The (001) surface of CaMgGe (Pnma) (8.3 Å thick) was studied in MS-B86bl (remark: doubtful: it includes the strain energy of another functional's geometry), where its surface energy equals 0.81 J m⁻².
Within HSEsol+SOC, the (010) surface of PbO2 (Pnnm) (12.5 Å film) is found to have an E_vac − E_VBM of 8.60 eV.
The Zn_Ag defect (site 2 of 6) in Ag3Al5 (P3m1) (16.7% Zn doping) was studied in HISS, where its DOS near E_F (about ±0.4 eV) equals 0.272 states/eV per atom.
Within DFT-PBEsol, Lu substituting for Sc (4-fold site) in Sc2CrC2 (C2/m) (1 in 12) is found to have a substitution energy E_sub of 0.26 eV.
The (100) surface of YFeF6 (C2/m) (5.2 Å thick) was studied in HISS (remark: doubtful: it includes the strain energy of another functional's geometry), where its surface energy equals 0.83 J m⁻².
The (11-20) surface of Zn5SSe3Te (R3m) (8.0 Å thick) was studied in DFT-PBEsol, where its E_vac − E_VBM equals 5.56 eV.
Within PET-MAD-S 1.6 (machine-learned potential), the Ru_Pd defect in PdAl2 (Fm-3m) (1 of 16 replaced) is found to have a substitution energy E_sub of 0.71 eV.
The V_S[0] defect (site 3 of 7) in MgZn7S7Te (P1) (32-atom simulation cell, with respect to the elemental phases) was studied in DFT-PBEsol, where its defect formation energy equals 3.59 eV.
Within DFT-PBEsol, TaNbAu (Ima2) is found to have a V/N of 18.0 Å³ per atom.
The (11-20) surface of SrRhF6 (R-3m) (10.8 Å film) was studied in DFT-r2SCAN, where its E_vac − E_VBM equals 7.79 eV.
The (110) surface of Zr4PdAu (P4/mmm) (9.3 Å thick) was studied in r2SCAN+D3(BJ)-ATM, where its DOS near E_F (about ±0.2 eV) equals 1.105 states/eV per atom.
Within DFT-r2SCAN, the (010) surface of Ti3In2Se6 (C2/m) (5.3 Å thick) is found to have a surface energy of 0.56 J m⁻².
MnFeSi2 (P4/mmm) was studied in r2SCAN+rVV10, where its DOS near E_F (about ±0.4 eV) equals 0.693 states/eV per atom.
The (11-20) surface of Co4Pd (R-3m) (6.3 Å film) was studied in HSEsol (remark: doubtful: the cells may be in different spin or electronic states, so their differences needn't come from the stated change), where its DOS near E_F (about ±0.2 eV) equals 0.174 states/eV per atom, its spin polarization near the Fermi level equals 51.40 % and its largest atomic spin magnetic moment equals 2.245 μB.
Within HSEsol, the (010) surface of GeSiO4 (Cmmm) (9.2 Å thick) is found to have an E_vac − E_CBM of 4.72 eV.
Within r2SCAN+D3(BJ)+SOC, the V_Ti[0] defect (site 1 of 2) in HfTi4S10 (P-3m1) (45-atom simulation cell, with respect to the elemental phases) (remark: doubtful: it includes the strain energy of another functional's geometry) is found to have a defect formation energy of 6.33 eV.
Within DFT-r2SCAN, Hf6ZrTiN2 (Fm-3m) is found to have a V/N of 17.9 Å³ per atom.
K2P2O5F2 (C2/c) was studied in DFT-HSE06, where its unit cell dimension a equals 12.96 angstrom, its unit cell dimension b equals 7.788 angstrom and its lattice parameter c equals 7.297 angstrom.
The (100) surface of MgVGe (P4/nmm) (3.8 Å thick) was studied in AM05, where its E_vac − E_F equals 3.54 eV.
Sb substituting for Pt in Sr3CuPtO6 (C2/c) (1 in 4) was studied in HISS (remark: not the ground state; doubtful), where its calculated widest band gap in the vicinity of the Fermi level equals 2.402 eV.
The (100) surface of Pd4AuSn (C2/m) (12.5 Å thick) was studied in r2SCAN+SOC, where its DOS near E_F (about ±0.2 eV) equals 0.419 states/eV per atom.
Within DFT-HSE06, the (001) surface of SrGeSe3 (C2/m) (4.7 Å thick) is found to have a calculated E_g (direct) of 3.057 eV.
ScAlTaNbO8 (Cm) was studied in DFT-r2SCAN, where its mean separation ⟨d⟩ between aluminum and its 6 closest neighbors equals 1.955 angstrom and its mean separation ⟨d⟩ between scandium and its 6 closest neighbors equals 2.076 angstrom.
Within DFT-PBEsol, the (101) surface of Ti2IrGe2 (P4/mnc) (9.6 Å thick) is found to have a DOS near E_F (about ±0.2 eV) of 0.632 states/eV per atom.
Within DFT-PBEsol, Mg3Au2InGe3 (Cm) is found to have a DOS near E_F (about ±0.4 eV) of 0.322 states/eV per atom.
Within DFT-PBEsol, the In_Sn defect in RuSn2 (I4/mcm) (1 of 16 replaced) is found to have a substitution energy E_sub of 0.31 eV.
Within DFT-PBEsol, Ta2Nb3Ru5 (P2/m) is found to have a DOS near E_F (about ±0.4 eV) of 0.611 states/eV per atom.
Within HSE06+D3(BJ), the I_Se defect in Mo2S2SeTe (P-6m2) (1 of 6 replaced) is found to have a calculated widest band gap in the vicinity of the Fermi level of 0.214 eV, a net spin magnetisation per cell of 1 μB and a largest atomic spin magnetic moment of 0.260 μB.
Within DFT-PBEsol, Ca3AuSn3Ge2 (P-62m) is found to have a formation energy of -0.59 eV atom⁻¹.
Within DFT-HSE06, a neutral K-on-La antisite in KLaFe2O6 (P4/mmm) (40-atom cell) is found to have a DOS near E_F (about ±0.4 eV) of 0.098 states/eV per atom, a spin polarization near the Fermi level of 65.24 % and a largest atomic spin magnetic moment of 3.512 μB.
The (100) surface of MgTe (P42/mnm) (7.8 Å film) was studied in HSEsol (remark: doubtful: it includes the strain energy of another functional's geometry), where its surface energy equals 0.09 J m⁻².
Within PET-OMAD-S (machine-learned potential), NaLiB2C2 (Pmm2) is found to have a V/N of 8.6 Å³ per atom.